DFT results

Task: estimate the HSE06 result for Ni3Cu2Pt (C2/m, No. 12).
Answer: computed band gap 0.00 eV

Task: estimate the LDA result for Ba2PtAu (Amm2) (at 3 GPa).
Answer: computed band gap 0.00 eV

Task: estimate the HSE06 result for LaCo2SiAs (I4mm, No. 107) (remark: doubtful: the cell isn't fully relaxed).
Answer: computed band gap 0.00 eV

Task: estimate the HSE06+D3 result for Tl2H2TeSe (P-1, No. 2).
Answer: computed band gap 1.00 eV